Computed values

[HSE06+SOC] Cu3PSe3S in No. 8, holes: Seebeck coefficient at 900 K and a carrier concentration of 1e+18 cm⁻³ = 684 uV/K, Seebeck coefficient at 900 K and a carrier concentration of 1e+19 cm⁻³ = 501 uV/K, Seebeck coefficient at 900 K and a carrier concentration of 1e+20 cm⁻³ = 313 uV/K, Seebeck coefficient at 900 K and a carrier concentration of 1e+21 cm⁻³ = 161 uV/K
[r²SCAN] ScGeSbO6 in No. 102: 11 component of the elastic stiffness tensor in Voigt notation = 285 GPa, 12 component of the elastic stiffness tensor in Voigt notation = 177 GPa, 13 component of the elastic stiffness tensor in Voigt notation = 145 GPa, 33 component of the elastic stiffness tensor in Voigt notation = 462 GPa, 44 component of the elastic stiffness tensor in Voigt notation = 112 GPa, 66 component of the elastic stiffness tensor in Voigt notation = 217 GPa